DFT results

Calculations on Se3TeZn4 [P3m1] with LDA yield a ΔE_f of -0.59 eV per atom.